First-principles data

According to PET-OMAD-S (machine-learned potential), MoWPt4 (C2/m) has an energy of mixing from WPt2 and MoPt2 in the Immm structure of -0.047 meV/atom.